DFT results

LiIrSe2 [R-3m], -1.5% biaxial strain in the (11-20) plane by r2SCAN meta-GGA -> strain energy 3.158 meV atom⁻¹, avg. in-plane stress (+ = tension) -1.849 GPa
δ′-dititanium nitride [I4<sub>1</sub>/amd], -1% biaxial strain in the (001) plane by GFN1-xTB (tight binding) -> strain energy 1.630 meV atom⁻¹, avg. in-plane stress (+ = tension) -2.303 GPa
rhombohedral MgGa<sub>2</sub>HfO<sub>6</sub> [R3], +2.4% uniaxial strain along [11-20], other dimensions held by MACE-MPA-0 (machine-learned potential) -> strain energy 5.348 meV atom⁻¹, uniaxial tensile stress (negative in compression) 6.438 GPa
RbMgAgTe2 [I-4m2], +1% uniaxial strain along [001], other dimensions held by PET-OMat-S (machine-learned potential) -> strain energy 0.297 meV atom⁻¹, uniaxial tensile stress (negative in compression) 0.284 GPa
monoclinic Mo<sub>3</sub>S<sub>3</sub>Se<sub>2</sub>Te [Cm], +1.5% biaxial strain in the (001) plane by r2SCAN+D3(BJ) -> strain energy 6.376 meV atom⁻¹, avg. in-plane stress (+ = tension) 3.320 GPa
K2NiF4-type Ca2SiO4 [I4/mmm], +1% biaxial strain in the (100) plane by PET-OMat-S (machine-learned potential) -> strain energy 2.009 meV atom⁻¹, avg. in-plane stress (+ = tension) 2.936 GPa
monoclinic AlBiO<sub>3</sub> [C2/m], +1% biaxial strain in the (001) plane by MS1 -> strain energy 0.906 meV atom⁻¹, avg. in-plane stress (+ = tension) 1.655 GPa
hcp Au [P63/mmc], +1% uniaxial strain along [11-20], other dimensions held by EAM (force field) -> strain energy 1.169 meV atom⁻¹, uniaxial tensile stress (negative in compression) 2.237 GPa
monoclinic Cd<sub>2</sub>HfO<sub>4</sub> [C2/m], +2.25% biaxial strain in the (001) plane, other dimensions held by DFT (PBEsol) -> strain energy 8.673 meV atom⁻¹, avg. in-plane stress (+ = tension) 4.386 GPa
orthorhombic ordered Mg<sub>0.5</sub>Zn<sub>0.5</sub>S [Pna2<sub>1</sub>], -0.5% biaxial strain in the (001) plane by r2SCAN+D4 -> strain energy 0.413 meV atom⁻¹, avg. in-plane stress (+ = tension) -0.636 GPa
tetragonal Mn<sub>3</sub>FeAl<sub>4</sub> [P4/mmm], +3% biaxial strain in the (110) plane by SevenNet-0 (machine-learned potential) -> strain energy 15.69 meV atom⁻¹, avg. in-plane stress (+ = tension) 5.987 GPa
tetragonal AgCuCdSiTe<sub>4</sub> [I-4], +2% biaxial strain in the (110) plane by DFT (PBEsol) -> strain energy 5.989 meV atom⁻¹, avg. in-plane stress (+ = tension) 1.651 GPa
RbMgBi [P4/nmm], -2.25% biaxial strain in the (110) plane, other dimensions held by r2SCAN meta-GGA -> strain energy 6.158 meV atom⁻¹, avg. in-plane stress (+ = tension) -1.305 GPa
orthorhombic MgZn<sub>4</sub>SeTe<sub>4</sub> [Imm2], -2.4% uniaxial strain along [001] by DFT (PBEsol) -> strain energy 1.862 meV atom⁻¹, uniaxial tensile stress (negative in compression) -0.868 GPa
rhombohedral ordered CdSe<sub>0.6</sub>Te<sub>0.4</sub> [R3m], -1.5% uniaxial strain along [0001] by bond-order (force field) -> strain energy 1.216 meV atom⁻¹, uniaxial tensile stress (negative in compression) -0.865 GPa
epsilon-indium monoselenide, +1.2% biaxial strain in the (0001) plane by r2SCAN+D3(BJ) -> strain energy 2.148 meV atom⁻¹, avg. in-plane stress (+ = tension) 0.973 GPa
rhombohedral InBPSb [R3m], -1% uniaxial strain along [0001] by DFT (PBEsol) -> strain energy 1.238 meV atom⁻¹, uniaxial tensile stress (negative in compression) -1.725 GPa
trigonal GeSi<sub>5</sub> [P3m1], -2.25% biaxial strain in the (0001) plane, other dimensions held by GFN1-xTB (tight binding) -> strain energy 15.54 meV atom⁻¹, avg. in-plane stress (+ = tension) -5.251 GPa
orthorhombic hafnium oxide [Pca2<sub>1</sub>], -3% biaxial strain in the (001) plane, other dimensions held by r2SCAN meta-GGA -> strain energy 38.30 meV atom⁻¹, avg. in-plane stress (+ = tension) -19.78 GPa
α-boron [R-3m], +1.2% biaxial strain in the (0001) plane by OFR2 -> strain energy 3.251 meV atom⁻¹, avg. in-plane stress (+ = tension) 6.208 GPa
trigonal GaAl<sub>3</sub>AsSb<sub>3</sub> [P3m1], -1.2% uniaxial strain along [0001] by r2SCAN meta-GGA -> strain energy 1.491 meV atom⁻¹, uniaxial tensile stress (negative in compression) -1.433 GPa
tetragonal Rb<sub>2</sub>PdF<sub>5</sub> [P4/mmm], -2.4% biaxial strain in the (100) plane by SevenNet-l3i5 (machine-learned potential) -> strain energy 4.500 meV atom⁻¹, avg. in-plane stress (+ = tension) -1.521 GPa
Cd5Hg2S6Se [Imm2], -1% uniaxial strain along [100] by Stillinger-Weber (force field) -> strain energy 0.723 meV atom⁻¹, uniaxial tensile stress (negative in compression) -0.940 GPa
tetragonal AlBN<sub>2</sub> [P-4m2], +2% biaxial strain in the (001) plane by r2SCAN meta-GGA -> strain energy 9.841 meV atom⁻¹, avg. in-plane stress (+ = tension) 9.954 GPa